Calculated properties

Compound; Space group; Theory; Average of the 4 shortest interatomic distances from the Y site [Å]
YLi5O4; C2/m, no. 12; r2SCAN; 2.171
Y2ZnCu2Se5; Cm, no. 8; r2SCAN; 2.757
Y2ZnSnN4; Pm; PBEsol; 2.278